According to DFT-PBEsol, BiLiPd2 (#123) (P4/mmm order with 33% unlike pairs) has a volume of 17.1 Å³/atom.

According to PET-OMAD-S (machine-learned potential), CdHgSe3Zn (#44) has a formation energy of -0.47 eV/atom.

According to DFT-PBE, TlSbI4 (Cmmm) has a theoretical band gap of 0.51 eV.

According to PBE+D3(BJ), Nb2S8SnTi (#156) has a volume of 19.4 Å³/atom.

At the DFT-PBEsol level, HfPt6Si6 (P6/mmm) (at 5 GPa) shows a volume of 15.0 Å³/atom.

At the DFT (LDA) level, fluorite-type scandium(II) hydride (#225) (+3% biaxial strain in the (001) plane) shows a lowest optical phonon at the zone centre (negative if imaginary) of 1007 cm⁻¹.

According to DFT-PBEsol, Hf4Co7Ge6 (Im-3m) has a volume of 13.7 Å³/atom.

At the BLYP level, Zr2VRu3Si3 (Amm2) (+2% biaxial strain in the (001) plane) shows a theoretical band gap of 0.00 eV.